First-principles data

When Mg-site Mn (MnMg) in B1 magnesium oxide (N↑ − N↓ equivalent to 4 μB at q = +1 and 5 μB at q = 0) is calculated with DD-r2SCAN (remark: from an extrapolated curve; such barriers missed their lab check, and real ones can be far lower), the classical capture barrier from the configuration-coordinate curves (hole capture at charge 0) is 0.53 eV.

We ran PBEsol on scandium at the coincidence-lattice interface of molybdenum (110) with the nitrogen-terminated (111) face of TiN (one solute per 0.98 nm² of interface, lattice-matched at 14:13 surface cells with a 0.8° twist, mismatch strain of 0.2% and -2.7% taken up by TiN) (remark: not checked against measurements; an idealized interface, with no sites tried inside the TiN) and found that its segregation energy from a substitutional site in bulk Mo (negative if bound) (most stable site) is -1.66 eV.